First-principles data

An ordered monolayer of the carboxylic acid C12H25NO2 (R-COOH → RCOO* + ½ H2, R = 11-aminoundecyl) on bare Cu(111) was studied in optB88-vdW on rev-vdW-DF2 geometries (remark: this kind of calculation missed its lab check), where its grafting density σ with minimum energy per molecule (σ = 3.64, 4.55 or 5.21) equals 4.55 molecules/nm².

An ordered monolayer of the phosphonic acid C8H19O3P (R-PO(OH)2 → RPO3* + H2, R = octyl) on clean Mo(110) single-crystal surface was studied in optB88-vdW on rev-vdW-DF2 geometries (remark: this kind of calculation missed its lab check), where its grafting density σ with minimum energy per molecule (σ = 3.58, 4.09 or 4.77) equals 3.58 molecules/nm².

Within BEEF-vdW on rev-vdW-DF2 geometries, an ordered monolayer of the sulfonic acid C12H26O3S (R-SO3H → RSO3* + H*, R = dodecyl, H* on a surface anion) on bare monoclinic HfO2(-111) (remark: this kind of calculation missed its lab check) is found to have a more stable of the coverages 2.29 and 4.58 by energy per molecule of 2.29 molecules/nm².

An ordered monolayer of the thiol C18H38S (R-SH → RS* + H*, R = octadecyl, H* on a surface anion) on bare anatase TiO2(101) slab was studied in rev-vdW-DF2 (remark: this kind of calculation missed its lab check; at one density or more, not every molecule is bonded to the surface; at one density or more, protons moved, so the layer isn't quite the equation's product), where its grafting density σ with minimum energy per molecule (σ = 2.58, 3.45 or 5.17) equals 2.58 molecules/nm².

An ordered monolayer of the phosphonic acid C4H11O3P (R-PO(OH)2 → RPO3H* + H*, R = butyl, H* on a surface anion) on unmodified WO3(001) in the monoclinic phase was studied in BEEF-vdW on rev-vdW-DF2 geometries (remark: this kind of calculation missed its lab check; at one density or more, protons moved, so the layer isn't quite the equation's product), where its more stable of the coverages 1.84 and 3.69 by energy per molecule equals 1.84 molecules/nm².

Within r²SCAN+rVV10 on rev-vdW-DF2 geometries, an ordered monolayer of the silanetriol C4H12O3Si (O-H* + R-Si(OH)3 → O-Si(OH)2R* + H2O, R = butyl) on α-Al2O3(0001) hydroxylated to 15.3 bridge-bonded OH per nm² (remark: this kind of calculation missed its lab check; the silanes aren't cross-linked) is found to have a more stable of the coverages 3.41 and 5.11 by energy per molecule of 3.41 molecules/nm².

An ordered monolayer of the thiol C11H24S (R-SH → RS* + H*, R = undecyl, H* on a surface anion) on unmodified ZrO2(-111) in the monoclinic phase was studied in rev-vdW-DF2 (remark: this kind of calculation missed its lab check; at one density or more, protons moved, so the layer isn't quite the equation's product), where its more stable of the coverages 2.25 and 4.51 by energy per molecule equals 2.25 molecules/nm².